Ag₂In₂Se₃S [C2] | DFT-HSE06 | theoretical band gap: 1.17 eV
Ba2Sr2Sn3O10 [Cmce] | DFT-HSE06 | theoretical band gap: 3.29 eV
NaBe₆Br₁₃ [R3̄] | r2SCAN+rVV10 | magnetic moment: 0.00 μB per atom
Ga2Ge2O7 [P2/m] | DFT-r2SCAN | density: 5.92 g/cm³
AlSi₂AsTe₆ [R3], hydrogen interstitial defect (Hᵢ) | the study of a defect (r2SCAN+rVV10, against HSE06's band edges) | defect's formation energy in mid-gap, under the growth that favours it: 1.46 eV
NiGa [P6/mmm] | DFT-r2SCAN | magnetic moment: 0.00 μB per atom
Fe2TiSi [Fm-3m], interstitial C | DFT-PBEsol | volume that one added C atom takes up: 10.2 Å³ | change of the cell's net moment with one C atom added: 1.42 μB
MoSn15Ge16Si31N [P1] | DFT-r2SCAN | shear modulus: 49 GPa | Young's modulus: 119 GPa
CaCuAl [Imma] | DFT-r2SCAN | mean energy of a set of vacancies: 1.19 eV
HfTi₄O₁₀ [P4̄2₁m] | DFT-r2SCAN | formation energy: -3.39 eV per atom
CaScInTeSe₆ [C2] | DFT-r2SCAN | bulk modulus: 34 GPa
stibioclaudetite (SbAsO₃) [P2₁/c] | r2SCAN+rVV10 | shear modulus: 19 GPa | Young's modulus: 45 GPa